Computed values

Mg and Zr co-doped wurtzite GaN (16.7% and 16.7% of cation sites, respectively), (0001) film at 0% biaxial strain, one quasi-random Ga32Mg8Zr8N48 cell by r²SCAN+rVV10 (remark: not checked against measurements) -> longitudinal wave velocity along the c axis at constant electric displacement 7.09 km/s
wurtzite AlN with In on 8.33% of the cation sites and Y on 8.33% of the cation sites, stress-free, one quasi-random Al40In4Y4N48 cell by DFT (r2SCAN) -> longitudinal wave velocity along the c axis at constant electric displacement 9.43 km/s
wurtzite Al0.75Sc0.25N doped with Zr (6.25% of cation sites), charge-compensated by cation vacancies (2.08% of cation sites), (0001) film at -2% biaxial strain, one quasi-random Al32Sc12Zr3N48 cell by DFT (PBEsol) (remark: not checked against measurements) -> longitudinal wave velocity along the c axis at constant electric displacement 8.57 km/s
Sc-doped wurtzite GaN with Sc on 25% of cation sites, confined to alternate (0001) planes, stress-free, Ga36Sc12N48 cell by DFT (LDA) (remark: not checked against measurements) -> longitudinal wave velocity along the c axis at constant electric displacement 7.48 km/s
Mg and Ti co-doped wurtzite AlN (8.33% and 8.33% of cation sites, respectively), (0001) film at -1% biaxial strain, one quasi-random Al40Mg4Ti4N48 cell by DFT (LDA) (remark: not checked against measurements) -> longitudinal wave velocity along the c axis at constant electric displacement 10.25 km/s
Zn and Si co-doped wurtzite GaN (8.33% and 8.33% of cation sites, respectively), (0001) film at -2% biaxial strain, one quasi-random Ga40Zn4Si4N48 cell by r²SCAN+rVV10 (remark: not checked against measurements) -> longitudinal wave velocity along the c axis at constant electric displacement 8.49 km/s
wurtzite Al0.67Sc0.33N doped with 2.08% La on the cation sites, stress-free, one quasi-random Al31Sc16LaN48 cell by hybrid DFT (HSE06) -> longitudinal wave velocity along the c axis at constant electric displacement 8.67 km/s
Zn and Ta co-doped wurtzite AlN (4.17% and 2.08% of cation sites, respectively), stress-free, one quasi-random Al45Zn2TaN48 cell by DFT (LDA) -> longitudinal wave velocity along the c axis at constant electric displacement 10.20 km/s
wurtzite AlN with La on 16.7% of the cation sites, (0001) film at -1% biaxial strain, one quasi-random Al40La8N48 cell by DFT (PBEsol) (remark: not checked against measurements) -> longitudinal wave velocity along the c axis at constant electric displacement 8.56 km/s
wurtzite ZnO doped with 25% Cd on the cation sites, (0001) film at +3% biaxial strain, one quasi-random Zn36Cd12O48 cell by r²SCAN+rVV10 (remark: not checked against measurements) -> longitudinal wave velocity along the c axis at constant electric displacement 5.29 km/s
Zn and W co-doped wurtzite AlN (6.25% and 2.08% of cation sites, respectively), stress-free, one quasi-random Al44Zn3WN48 cell by DFT (r2SCAN) -> longitudinal wave velocity along the c axis at constant electric displacement 10.12 km/s
wurtzite Al0.75Sc0.25N doped with 16.7% Y on the cation sites, (0001) film at -3% biaxial strain, one quasi-random Al28Sc12Y8N48 cell by DFT (LDA) (remark: not checked against measurements) -> longitudinal wave velocity along the c axis at constant electric displacement 8.19 km/s
wurtzite GaN with Sc on 8.33% of the cation sites, (0001) film at -3% biaxial strain, one quasi-random Ga44Sc4N48 cell by DFT (r2SCAN) (remark: not checked against measurements) -> longitudinal wave velocity along the c axis at constant electric displacement 8.31 km/s
Sr and Ti co-doped wurtzite AlN (25% and 25% of cation sites, respectively), stress-free, one quasi-random Al24Sr12Ti12N48 cell by r²SCAN+rVV10 -> longitudinal wave velocity along the c axis at constant electric displacement 7.35 km/s
wurtzite AlN co-doped with Be on 8.33% of cation sites and O on 8.33% of anion sites, stress-free, one quasi-random Al44Be4N44O4 cell by hybrid DFT (HSE06) -> longitudinal wave velocity along the c axis at constant electric displacement 11.16 km/s
Zn and Si co-doped wurtzite AlN (16.7% and 16.7% of cation sites, respectively), (0001) film at -1% biaxial strain, one quasi-random Al32Zn8Si8N48 cell by DFT (LDA) (remark: not checked against measurements) -> longitudinal wave velocity along the c axis at constant electric displacement 10.40 km/s